isolated neutral Ru–Tl atom pair, pair potential normalized to the Coulomb repulsion of the bare nuclei, lowest electronic state obtained by scalar-relativistic r2SCAN (remark: not checked against measurements) → screening function (0.9 Å apart) 0.00805, screening function (1 Å apart) 0.00562
parallel bilayer of CdI2-type ZnCl2 on H-MoTe2 in AbA BcA stacking, site letters run upward, cations lowercase and anions uppercase, layers constrained to equal in-plane lattice constants by optB86b-vdW (remark: not checked against measurements) → electrostatic potential step (vacuum above minus below) 113.2 mV, interlayer shear mode of rigid layers 15.9 cm-1, interlayer breathing mode of rigid layers 30.8 cm-1
cleavage of the Si–N bond by aqueous F⁻ in the Si(OH)<sub>3</sub>-NHSi(CH<sub>3</sub>)<sub>3</sub> cluster model of SiCN, 3 additional explicit water molecules, 1 M etchant, associative mechanism by ωB97M-V/SMD//B3LYP-D4 (remark: this method missed its lab check; ωB97M-V's Si-N barriers are far below those from measured etch rates) → Gibbs energy barrier at 25 °C (largest rise from the reactants or any minimum reached first) 68.5 kJ/mol, log10 of the Eyring rate per bond in s⁻¹ (25 °C, 1 mol/L of etchant) 0.8, log10 of the second-order Eyring rate constant per bond in L mol⁻¹ s⁻¹ (25 °C, dilute limit) 0.8
hexagonal AlN (aluminum nitride) [P6<sub>3</sub>mc, No. 186], (0001) Shockley partial with b = 1/3⟨1-100⟩ and 30° character, Burgers vector 1/3⟨1-100⟩, line along ⟨11-20⟩, glide plane (0001), core structure: shuffle set, without the glide set's core column, dipole array with cores 14 Å apart by HSE06 on r2SCAN geometries (remark: this method missed its lab check) → highest filled level above the bulk valence band (over both cores, with a bulk gap of 5.59 eV) 1.17 eV, lowest empty level above the bulk valence band (over both cores, with a bulk gap of 5.59 eV) 2.31 eV
gas-phase dissociation CrO2HEt → Cr(O)HEt + O by CCSD(T)//ωB97X-D3(BJ) (remark: not checked against measurements; some of this molecule's thresholds have a large triples correction) → bond dissociation energy at 0 K 5.79 eV
gas-phase reaction GaMe2(iBu) → GaHMe2 + Me2C=CH2 by ωB97M-V//PBE0-D3(BJ) (remark: not checked against measurements) → reaction enthalpy at 298 K 93.8 kJ/mol, Gibbs energy of reaction at 298 K and 1 bar 48 kJ/mol, Gibbs energy of reaction at 500 K and 1 bar 14 kJ/mol, Gibbs energy of reaction at 700 K and 1 bar -19 kJ/mol
the reaction Al(CH3CH(CH2)CH3)3Cl* + Ni(tmeda)Cl* → Ni(CH3CH(CH2)CH3)(tmeda)Cl* + Al(CH3CH(CH2)CH3)2Cl* on Al/Ni-terminated NiAl(110), tmeda: tetramethylethylenediamine by optB88-vdW//rev-vdW-DF2 (remark: the same calculation in rev-vdW-DF2 missed its lab check; only an estimate, as no saddle converged; further bonds break past the saddle) → activation barrier from the separately adsorbed reactants 2.16 eV
amorphous In-Ga-Zn oxide (In:Ga:Zn = 2:1:1), H atom (neighbours Zn at 1.63 Å (which has 3 O), In at 2.09 Å (5 O); nearest O at 2.24 and 2.50 Å; H at 1.94 Å) with the most spin in its sphere at an O vacancy holding two H (charge +1; as two H on metals; the missing O was bonded to 1 In, 1 Ga and 1 Zn; nearest metals Zn at 1.7 Å, Ga at 2.0 Å, In at 2.3 Å, Ga at 2.8 Å and Zn at 3.6 Å) by HSE06 on r2SCAN geometries (remark: a learned potential made the glass; the structure isn't a minimum in HSE06; this form is never the stable one in HSE06) → isotropic ¹H hyperfine coupling 707 MHz, principal ¹H hyperfine value (smallest in size) 702 MHz, principal ¹H hyperfine value (middle in size) 709 MHz, principal ¹H hyperfine value (largest in size) 711 MHz
tetragonal rutile stannic oxide, Ga–Nb complex (GaSn–NbSn), charge 0, atom: Nb with 6 O at 1.92 to 2.08 Å, part of the defect by r2SCAN ΔSCF (remark: such values missed their lab check, which had only other elements) → core-level Nb 3d binding-energy shift (relative to Nb on Sn's site at charge +1) -0.56 eV, initial-state part of the Nb 3d shift (relative to Nb on Sn's site at charge +1) -0.60 eV, final-state (screening) part of the Nb 3d shift (relative to Nb on Sn's site at charge +1) 0.04 eV
α-gallia, Fe at an interstitial site (Fe<sub>i</sub>) by r2SCAN with HSE06 band edges (remark: a lower state may be missing; an unsure finite-size correction; such peaks were too low in GaN) → emission peak if radiative (electron capture at charge +4) 2.64 eV
amorphous Al2O3 with 7.2 OH per nm², reaction [C2H5O]* + Hf(NMe2)4 → NMe2* + [C2H5O]Hf(NMe2)3 (Hf(NMe2)4 = tetrakis(dimethylamido)hafnium) at a full inhibitor layer of ethanol (bound by EtOH + OH* → C2H5O* + H2O; 5.4 per nm²), less one molecule per cell,, 1.11 nm² cell, gas at 10 Pa by transition-state theory on ωB97M-V//r2SCAN+rVV10 (remark: not checked against measurements; from a constrained structure, not a true saddle; one patch of a glass that a learned potential made; the slab has a lower form; with estimated vibrations) → Arrhenius activation energy of the reaction from the adsorbed state (250 °C) 1.11 eV, log10 of the rate constant of the reaction from the adsorbed state in s⁻¹ (250 °C) -0.7, log10 of the reverse rate constant in s⁻¹ (250 °C) 4.8, log10 of the reaction probability per collision (250 °C) -11.4
the reaction Al(CH3)2Cl* → Al(CH3)2* + Cl* on Mo(321) by RPBE//rev-vdW-DF2 (remark: it probably has a faster way to split; no saddle, as the path falls straight to the products; the top lies below the separated reactants or products) → energy of the proposed path's top above the adsorbed reactant -0.20 eV, energy of the proposed path's top relative to the gas-phase reactant -1.60 eV
a layer of atomic O on the Al-terminated θ-CuAl2(001) surface, 9.6 O atoms/nm² by BEEF-vdW on rescaled rev-vdW-DF2 geometries (remark: the same calculation in rev-vdW-DF2 missed its lab check on pure metals; the layer reconstructs the surface, and other reconstructions may be lower) → mean adsorption energy per O atom (O taken from gaseous H2O minus H2, negative if exothermic) -2.06 eV
single Al adatom on θ-TaN(0001), with a full layer of NH in the places of the next N by RPBE (remark: the same calculation in r2SCAN+rVV10 missed its lab check on metal adatoms; an idealized termination) → adsorption energy from the free atom (negative if bound) -2.963 eV
tetragonal P42/nmc phase of HfO<sub>2</sub> with Al (12.5% of cation sites) and Ti (6.25% of cation sites), charge-balanced by vacancies on 3.12% of the O sublattice, 0 GPa, Hf<sub>26</sub>Al<sub>4</sub>Ti<sub>2</sub>O<sub>62</sub> quasirandom supercell, single configuration by HSE06 (remark: not checked against measurements; the tetragonal cell is distorted, and is tetragonal only on average) → mean optical permittivity 4.28
Si4O5N2 on Si(001), O atom (bonded to 2 Si at 1.62 to 1.65 Å with an angle of 166°; 3.3 Å from the defect's centre; 0.6 Å into the amorphous Si4O5N2 from the interface) at a Si dangling bond (backed by three Si, a centre of the Pb family) with added F (charge 0; 0.9 Å into the Si from the interface) in a stack by HSE06 ΔSCF (remark: atoms' shifts narrowly missed their lab check; one small model of the interface) → core-level O 1s binding-energy shift (relative to the same atom without the defect) -0.06 eV
hydroxylated wurtzite ZnO(0001), with 5.6 bridging OH per nm², surface O atom (bonded to H and Zn; accepting 2 H bonds from O; 0.6 Å above the adsorbate-free surface's top heavy atom) beside intact adsorbed EtOH, coverage 0.92 per nm² by r2SCAN on r2SCAN+rVV10 geometries (remark: the slab has an unscreened polarization field; at best metastable, as a reacted form is lower; a bond of the surface opens) → Bader charge of O (ground state) -1.27 e, Bader charge of O (with the core hole, counting its charge) -0.77 e
hexagonal LaGa<sub>2</sub> [P6/mmm, No. 191], r2SCAN-optimized geometry by LAK (remark: the lattice has imaginary phonons at 295 K in one or more functionals) → product ρλ of resistivity and mean free path (constant mean free path, along a) 16.5 ×10⁻¹⁶ Ω m², product ρλ of resistivity and mean free path (constant mean free path, along c) 22.9 ×10⁻¹⁶ Ω m², product ρλ of resistivity and mean free path (constant mean free path, from the conductivity's mean over directions) 18.2 ×10⁻¹⁶ Ω m²
As DB (AsGaIn back-bonded) near Al<sub>2</sub>O<sub>3</sub>/In<sub>0.5</sub>Ga<sub>0.5</sub>As(001) with As termination, 1.4 Å into the In0.5Ga0.5As from interface 2, the lower As-terminated (001) face of In0.5Ga0.5As against Al2O3, total charge 0, reaction: among the atoms of As• + HCl, a step that breaks As-H and forms As-H by r2SCAN + harmonic transition-state theory (remark: one path at one site in one model; a more direct path may be much lower; only H's modes are counted; no tunnelling; not checked against measurements) → kinetic isotope effect on the forward rate, hydrogen over deuterium (at 125 °C) 1.3, kinetic isotope effect on the forward rate, hydrogen over deuterium (at 400 °C) 1.3, kinetic isotope effect on the reverse rate, hydrogen over deuterium (at 125 °C) 1.3, kinetic isotope effect on the reverse rate, hydrogen over deuterium (at 400 °C) 1.3
reaction MoO<sub>2</sub>(NH<sub>2</sub>)<sub>2</sub>(g) + e⁻ → MoO<sub>2</sub>(NH<sub>2</sub>)⁺(g) + NH<sub>2</sub>⁻(g) + e⁻ by PBE0-D3(BJ)//ωB97X-D3(BJ) (remark: not checked against measurements) → thermochemical threshold energy at 0 K 11.72 eV
a-InGaZnO (In:Ga:Zn = 5:1:3), O atom (bonded to 1 In, 1 Ga and 1 Zn; 3.12 Å from the defect) at interstitial H (charge -1; as a hydroxyl; nearest metals Zn at 2.3 Å, Zn at 2.6 Å, Zn at 2.6 Å, In at 2.7 Å and Ga at 3.0 Å) by HSE06 on r2SCAN geometries (remark: such values missed their lab check; a learned potential made the glass; it may ionize in a larger cell; metals trap two of the electrons, and in HSE06 such forms are almost never as stable as charge +1) → quadrupole coupling C_Q of ¹⁷O 4.22 MHz
In<sub>2</sub>O<sub>3</sub> with an amorphous structure, O atom (of a hydroxyl; neighbours In at 2.23 Å (which has 6 O), In at 2.28 Å (6 O), In at 2.38 Å (6 O), In at 2.58 Å (6 O); H at 0.970 Å; 0.97 Å from the defect) at interstitial H (charge +1; as a hydroxyl; nearest metals In at 2.5 Å, In at 2.5 Å, In at 2.6 Å, In at 2.7 Å and In at 2.8 Å) by LAK on r2SCAN geometries (remark: such values missed their lab check; a learned potential made the glass) → quadrupole coupling C_Q of ¹⁷O -5.23 MHz, field-gradient asymmetry η 0.09
N<sub>2</sub>(a) → 2 N(a), CoAl(110), Al/Co termination by harmonic transition-state theory on r2SCAN+rVV10//rev-vdW-DF2 (remark: the same calculation in rev-vdW-DF2 missed its lab check on barriers; the slab's lower magnetic state isn't used) → log10 of the forward rate constant in s⁻¹ (200 °C) -11.2, log10 of the forward rate constant in s⁻¹ (300 °C) -7.1, log10 of the forward rate constant in s⁻¹ (400 °C) -4.3, log10 of the backward rate constant in s⁻¹ (300 °C, per site at unit coverages) -13.8, log10 of the reaction probability per collision from the gas (300 °C) -13.8
orthorhombic Sc<sub>5</sub>Re<sub>2</sub>C<sub>7</sub> [Cmmm, No. 65], r²SCAN geometry, c < a < b setting by r2SCAN+SOC + Boltzmann transport with a constant mean free path (remark: the same calculation in r2SCAN missed its lab check; a component's sign depends on the scattering that is assumed; so anisotropic that a polycrystal's value can lie far from the mean) → ordinary weak-field Hall coefficient at 295 K (negative if electron-like) (field along a) 6.22 ×10⁻¹⁰ m³/C, ordinary weak-field Hall coefficient at 295 K (negative if electron-like) (field along b) -2.60 ×10⁻¹⁰ m³/C, ordinary weak-field Hall coefficient at 295 K (negative if electron-like) (field along c) 16.0 ×10⁻¹⁰ m³/C, ordinary weak-field Hall coefficient at 295 K (negative if electron-like) (averaged over directions) 6.53 ×10⁻¹⁰ m³/C